r2SCAN on HSE06 geometries gives the hafnium–scandium complex (Hf_Al–Sc_Al) in AlN (charge -1, spin 1, about Cs symmetry, nucleus: Hf with 5 N at 2.05 to 2.79 Å, part of the defect and with the most spin) an atomic spin population (Voronoi partitioning) of 0.647 electrons. r2SCAN on HSE06 geometries predicts that the tin–vacancy complex (Sn_Ge–Vac_Si) in zinc-blende Si0.5Ge0.5 (an ordered alloy, charge 0, spin 1, about C3v symmetry, nucleus: Si with 3 Ge at 2.39 to 2.44 Å and 1 Sn at 2.70 Å, 4.31 Å from the atom with the most spin, mean of 3 alike) (remark: the ground state is unsure; probably depends on the cell's size) has an atomic spin population (Voronoi partitioning) of 0.067 electrons. DD-PBE0 on HSE06 geometries gives the indium–lanthanum complex (In_Hf–La_Hf) in baddeleyite-type HfO2 (charge -1, spin 1/2, about C1 symmetry, nucleus: La with 7 O at 2.24 to 2.48 Å, part of the defect, 4.42 Å from the atom with the most spin) (remark: this charge is never the stable one) an atomic spin population (Voronoi partitioning) of 0.024 electrons. r2SCAN on HSE06 geometries predicts that the hafnium–oxygen complex (Hf_Si–O_N) in β-Si3N4 (charge 0, spin 1/2, on the N site with 3 Si at a mean 1.73 Å, about Cs symmetry, nucleus: Si with 4 N at 1.68 to 1.76 Å, 2.95 Å from the atom with the most spin, mean of 2 alike) (remark: this charge is never the stable one) has an atomic spin population (Voronoi partitioning) of 0.073 electrons. DD-PBE0 on HSE06 geometries predicts that Cl on O's site next to Y on Zr's site in monoclinic ZrO2 (P21/c) (charge -1, spin 1/2, on the O site with 3 Zr at a mean 2.09 Å, about C1 symmetry, nucleus: Zr with 7 O at 2.06 to 2.29 Å, 5.56 Å from the atom with the most spin) has an atomic spin population (Voronoi partitioning) of 0.005 electrons. DD-PBE0 on HSE06 geometries predicts that a hafnium-on-gallium substitution (Hf_Ga) in GaP (charge 0, spin 1/2, about D2 symmetry, nucleus: Ga with 4 P at 2.35 to 2.36 Å, 3.9 Å from the atom with the most spin, mean of 4 alike, the higher in isotropic coupling's size of 2 such) has an atomic spin population (Voronoi partitioning) of 0.012 electrons. HSE06 gives Si on Ga's site next to a vacancy of Ga in zinc-blende GaAs (F-43m) (charge 0, spin 1, about C1 symmetry, nucleus: Ga with 4 As at 2.45 to 2.47 Å, 2.45 Å from the atom with the most spin) (remark: the ground state is unsure) an atomic spin population (Voronoi partitioning) of 0.014 electrons, a s-orbital spin population in the atom's PAW sphere of -0.004 electrons, a p-orbital spin population in the atom's PAW sphere of 0.004 electrons and an integrated d spin density inside the atomic PAW sphere of 0.009 electrons. DD-PBE0 on HSE06 geometries predicts that a defect pair of a substitutional gold atom and a vanadium interstitial defect in Si (charge +2, spin 1, about C2v symmetry, nucleus: Au with 4 Si at 2.42 to 2.48 Å and 1 V at 2.75 Å, part of the defect, 2.75 Å from the atom with the most spin) has an atomic spin population (Voronoi partitioning) of -0.077 electrons.